Calculated properties

Formula; Space group; Case; Functional; Surface energy [J/m²]
orthorhombic osmium diselenide (OsSe2); Pnnm, orthorhombic; (010) facet, 6.0 Å thick; PBEsol; 1.3